Task: estimate the WC result for MoVN2 (P4/mmm, #123).
Answer: density of states within about 0.2 eV of the Fermi level 0.752 states/eV per atom and mean Fermi velocity 4.245 10⁵ m/s

Task: estimate the DFT (PBEsol) result for GeSnC (P3m1, #156).
Answer: density of states within about 0.2 eV of the Fermi level 0.378 states/eV per atom

Q: What does r2SCAN+rVV10 give for Fe2Pt (R32, #155)?
A: The density of states within about 0.2 eV of the Fermi level is 0.822 states/eV per atom, the spin polarisation near the Fermi level is -63.02 % and the largest spin moment on one atom is 3.017 μB.

Task: estimate the LDA (VWN) result for wolfram (W) (Fm-3m, #225).
Answer: density of states within about 0.2 eV of the Fermi level 1.250 states/eV per atom and mean Fermi velocity 5.044 10⁵ m/s